Computed values

DFT (r2SCAN) run on tetraboron carbide (Cm), phosphorus interstitial finished: P–B nearest-neighbour bond length for charge +1 = 1.83 Å